First-principles data

Formula  Symmetry  System  Theory  Remark  Result
amorphous InGaZnO4 with a surface OH density of 6.9 nm⁻²  -  surface O atom (bonded to Ga, and to Si of the adsorbate; 0.3 Å below the adsorbate-free surface's top heavy atom; one of 2 alike) beside the adsorbed product of the step O-H* + O-SiH(NMe2)2* → (O)2SiH(NMe2)* + HNMe2 (earlier: SiH(NMe2)3 binds at O-H and loses NMe2 as HNMe2), adsorbed at a surface density of 0.86 × 10¹⁴ per cm²  r²SCAN on r²SCAN+rVV10 geometries  one small patch, and a learned potential made the glass; the surface is metastable, as it has a lower form; the product may have lower forms  Bader charge of O (ground state) -1.48 e; Bader charge of O (with the core hole, counting its charge) -0.85 e; range of the initial-state O 1s shifts over the like atoms (highest less lowest) 0.15 eV
bare monoclinic HfO2(001)  -  O atom (bonded to O, and to O of the surface) of intact adsorbed O3, coverage 0.95 per nm²  r²SCAN on r²SCAN+rVV10 geometries  the surface is metastable, as it has a lower form; at best metastable, as a reacted form is lower; a bond of the surface opens; less sure, as electrons probably drifted into a level that the hole pulls down  Bader charge of O (with the core hole, counting its charge) 0.04 e; adsorbate's gain of Bader electrons with the core hole (which overstates the charge transfer) 0.59
hydroxylated wurtzite ZnO(0001), with 5.6 bridging OH per nm²  -  O atom (in C5H14NOSn; bonded to H and Sn, and to Zn of the surface; donating an H bond to O) of the adsorbed product of the step O-Sn(iPr)(NMe2)2* + H2O → O-Sn(iPr)(NMe2)(OH)* + HNMe2 (earlier: Sn(iPr)(NMe2)3 binds at O-H and loses NMe2 as HNMe2), coverage 0.92 per nm²  r²SCAN on r²SCAN+rVV10 geometries  the slab has an unscreened polarization field; the product may have lower forms  Bader charge of O (ground state) -1.32 e; Bader charge of O (with the core hole, counting its charge) -0.84 e; adsorbate's gain of Bader electrons with the core hole (which overstates the charge transfer) 0.26
hexagonal La2O3  P-3m1  Ge on La's site next to a vacancy of La, charge -2, atom: O with 1 Ge at 1.76 Å and 3 La at 2.53 to 3.06 Å, 1.8 Å from the defect  r2SCAN meta-GGA  -  Bader charge of O (ground state) -1.34 e; change in the Bader charge of O (from the perfect crystal) 0.03 e
(111) facet of In2O3 in the bixbyite structure, hydroxylated to 3.4 bridging OH per nm²  -  O atom (in C2H6InO3; bonded to 2 O) of the adsorbed product of the step O-InMe2* + O3 → O-InMe(CH2-OOOH)* (earlier: InMe3 binds at O-H and loses Me as CH4), adsorbed at a surface density of 0.56 × 10¹⁴ per cm²  r²SCAN on r²SCAN+rVV10 geometries  the product may have lower forms; less sure, as electrons probably drifted into a level that the hole pulls down  Bader charge of O (with the core hole, counting its charge) -0.09 e; adsorbate's gain of Bader electrons with the core hole (which overstates the charge transfer) 0.30
(0001)-oriented α-Al2O3 with its surface hydroxylated to 15.3 bridging OH per nm²  -  surface O atom (bonded to H and 2 Al, and to Al of the adsorbate; donating 2 H bonds to O; 0.1 Å above the adsorbate-free surface's top heavy atom) beside the adsorbed product of the step O-H* + AlH3(NEtMe2) → O-AlH2(NEtMe2)* + H2, adsorbed at a surface density of 0.73 × 10¹⁴ per cm²  r²SCAN on r²SCAN+rVV10 geometries  the product may have lower forms  Bader charge of O (ground state) -1.55 e; Bader charge of O (with the core hole, counting its charge) -0.98 e
Ir(111) with a quarter monolayer of O adsorbed at fcc hollows in a (2×2) pattern  -  surface O atom (bonded to Ir, and to C and Ir of the adsorbate; 0.8 Å above the adsorbate-free surface's top heavy atom) beside intact adsorbed (1,3-cyclohexadiene)(methylcyclopentadienyl)iridium, adsorbed at a surface density of 0.98 × 10¹⁴ per cm²  r²SCAN on r²SCAN+rVV10 geometries  partly dissociated, with a bond stretched by over 18%; a bond of the surface opens  Bader charge of O (ground state) -0.97 e; Bader charge of O (with the core hole, counting its charge) -0.67 e
cubic yttrium(III) oxide  Ia-3  substitutional scandium impurity at the yttrium site (Sc_Y), charge q = 0, host site Y (CN 6, d(Y–O) = 2.28 Å)  r2SCAN meta-GGA  -  Bader charge of O (mean over 6 atoms 2.2 Å from the defect's centre) -1.45 e; Bader charge of Y (mean over 6 atoms 3.5 Å from the defect's centre) 2.20 e; Bader charge of Y (mean over 3 atoms 4.0 Å from the defect's centre) 2.20 e; Bader charge of O (mean over 6 atoms 4.3 Å from the defect's centre) -1.47 e
single O atom inserted into amorphous W50Si20N30  -  in one cell, at the highest saddle of the easiest endless path, with nearby atoms Si 1.69, Si 1.99, W 2.04, W 2.46 Å away  r2SCAN meta-GGA  a learned potential made the glass  Bader charge of O -1.51 e; rough partial volume of O 7.8 Å³; largest displacement of a host atom (one of W) 0.51 Å
TiN(001)/m-HfO2(010)/TiN(001) stack with 3.7 extra O atoms per nm²  -  O atom (bonded to 3 Hf at 2.01 to 2.15 Å; 2.7 Å from the defect's centre; 4.3 Å into the monoclinic HfO2(010) from the electrode's outer plane) at N on O's site (2.1 Å into the monoclinic HfO2(010) from the electrode's outer plane) in a stack  r2SCAN meta-GGA  one small model of the interface  Bader charge of O (ground state) -1.31 e; gain of electrons on the atom with a core hole (in the bands within about 1 eV of the Fermi level) 0.00
β-Si3N4  P63/m  Hf on Si's site next to interstitial O, charge -2, atom: O with 1 Si at 1.63 Å and 1 Hf at 2.05 Å, part of the defect  r2SCAN meta-GGA  -  Bader charge of O (ground state) -1.51 e
clean InP(110)  -  O atom (bonded to Mo, and to In of the surface; one of 2 alike) of intact adsorbed MoO2Cl2, adsorbed at a surface density of 0.68 × 10¹⁴ per cm²  r²SCAN on r²SCAN+rVV10 geometries  less sure, as electrons probably drifted into a level that the hole pulls down  Bader charge of O (with the core hole, counting its charge) -0.64 e; adsorbate's gain of Bader electrons with the core hole (which overstates the charge transfer) 0.51
rutile GeO2  P42/mnm  Sc on Ge's site, charge -1  r2SCAN meta-GGA  -  Bader charge of O (mean over 6 atoms 2.0 Å from the defect's centre) -1.31 e; Bader charge of Ge (mean over 2 atoms 2.9 Å from the defect's centre) 2.59 e; Bader charge of O (mean over 4 atoms 3.3 Å from the defect's centre) -1.30 e; Bader charge of Ge (mean over 3 atoms 3.4 Å from the defect's centre) 2.58 e
α-cristobalite SiO2 (101) with silanol number αOH = 4.9 nm⁻² (single silanols)  -  surface O atom (bonded to Si, and to Fe of the adsorbate; 0.3 Å below the adsorbate-free surface's top heavy atom) beside the adsorbed product of the step O-H* + Fe(iPr-amd)2 → O-Fe(iPr-amd)* + HiPr-amd (iPr-amd = N,N'-diisopropylacetamidinato), adsorbed at a surface density of 0.61 × 10¹⁴ per cm²  r²SCAN on r²SCAN+rVV10 geometries  the product may have lower forms  Bader charge of O (ground state) -1.49 e; Bader charge of O (with the core hole, counting its charge) -0.85 e
hexagonal boron nitride  -  defect pair of a substitutional oxygen impurity at the nitrogen site and a substitutional oxygen impurity at the nitrogen site (O_N–O_N), at the measured lattice, charge 0, atom: O with 2 B at 1.38 Å, part of the defect  r2SCAN meta-GGA  -  Bader charge of O (ground state) -1.59 e
hydroxylated β-Ga2O3(010) surface with 5.8 terminal and 5.8 bridging OH groups per nm²  -  surface O atom (bonded to H and Ga, and to Zr of the adsorbate; accepting an H bond from O; 0.6 Å below the adsorbate-free surface's top heavy atom) beside the adsorbed product of the step O-H* + Zr(NMe2)4 → O-Zr(NMe2)3* + HNMe2, adsorbed at a surface density of 0.73 × 10¹⁴ per cm²  r²SCAN on r²SCAN+rVV10 geometries  the product may have lower forms  Bader charge of O (ground state) -1.28 e; Bader charge of O (with the core hole, counting its charge) -0.85 e
bare cubic TaN(100), distorted  -  O atom (bonded to H and C, and to Ta of the surface) of intact adsorbed CF3COOH, coverage 0.65 per nm²  r²SCAN on r²SCAN+rVV10 geometries  the thin slab distorts; the surface is metastable, as it has a lower form  Bader charge of O (ground state) -1.16 e; Bader charge of O (with the core hole, counting its charge) -0.77 e; adsorbate's gain of Bader electrons with the core hole (which overstates the charge transfer) 0.49
(0001) face of AlN with three quarters of its outermost aluminum atoms bound to OH and the remainder to H2O  -  surface O atom (bonded to H and Al, and to Hf of the adsorbate; donating an H bond to O; 0.1 Å above the adsorbate-free surface's top heavy atom) beside reacted Hf(NMe2)4 (turned into C8H26HfN4 (with H2 from the slab, on O)), adsorbed at a surface density of 1.00 × 10¹⁴ per cm²  r²SCAN on r²SCAN+rVV10 geometries  the slab has an unscreened polarization field; the surface is metastable, as it has a lower form; other products may be lower  Bader charge of O (ground state) -1.47 e; Bader charge of O (with the core hole, counting its charge) -0.89 e
monoclinic ZrO2  P21/c  F on O's site next to Ga on Zr's site, charge 0, on the O site with 3 Zr at 2.05 to 2.16 Å  r2SCAN meta-GGA  -  Bader charge of O (mean over 2 atoms 2.1 Å from the defect's centre) -1.29 e; Bader charge of O (mean over 2 atoms 2.4 Å from the defect's centre) -1.33 e; Bader charge of O (one atom 2.6 Å from the defect's centre) -1.34 e; Bader charge of Zr (one atom 3.0 Å from the defect's centre) 2.67 e; Bader charge of O (one atom 3.1 Å from the defect's centre) -1.35 e; Bader charge of Zr (one atom 3.2 Å from the defect's centre) 2.68 e
HZO (HfZrO4)  Pc  defect pair of a substitutional tantalum impurity at the hafnium site and a substitutional yttrium impurity at the hafnium site (Ta_Hf–Y_Hf), polar orthorhombic phase, Hf and Zr in alternate (001) planes, charge 0, atom: O with 1 Ta at 1.89 Å, 1 Zr at 2.24 Å and 1 Y at 2.33 Å, 1.9 Å from the defect  r2SCAN meta-GGA  -  Bader charge of O (ground state) -1.25 e; change in the Bader charge of O (from the perfect crystal) 0.07 e
adsorbate-free Mo (110) facet  -  O atom (bonded to C and Ru, and to Mo of the surface; one of 3 alike) of intact adsorbed Ru(acac)3, adsorbed at a surface density of 0.65 × 10¹⁴ per cm²  r²SCAN on r²SCAN+rVV10 geometries  partly dissociated, with a bond stretched by over 18%; at best metastable, as a reacted form is lower  Bader charge of O (ground state) -1.09 e; Bader charge of O (with the core hole, counting its charge) -0.71 e; adsorbate's gain of Bader electrons with the core hole (which overstates the charge transfer) 0.76; range of the initial-state O 1s shifts over the like atoms (highest less lowest) 0.13 eV
titanium silicocarbide (Ti3SiC2)  P63/mmc  V_Si–O complex, O at a site neighboring 3 Ti  r2SCAN meta-GGA  -  Bader charge of O -1.22 e; Bader volume of O 12.4 Å³
adsorbate-free Rh (111) facet  -  O atom (in C3NiO3; bonded to C; O-C 1.14 Å) of the adsorbed product of the step Ni(CO)4 → Ni(CO)3* + CO*, adsorbed at a surface density of 1.01 × 10¹⁴ per cm²  r²SCAN on r²SCAN+rVV10 geometries  the product may have lower forms  Bader charge of O (ground state) -1.11 e
OH/H-terminated Ge(100)-(2×1) (one of each per dimer, all OH on the same side of the dimer row)  -  surface O atom (bonded to H and Ge, and to Zn of the adsorbate; donating an H bond to O; level with the adsorbate-free surface's top heavy atom) beside reacted ZnEt2 (split into C2H6OZn (with OH from the slab, on O) and C2H5 (on Ge)), adsorbed at a surface density of 0.78 × 10¹⁴ per cm²  r²SCAN on r²SCAN+rVV10 geometries  other products may be lower  Bader charge of O (ground state) -1.27 e; Bader charge of O (with the core hole, counting its charge) -0.81 e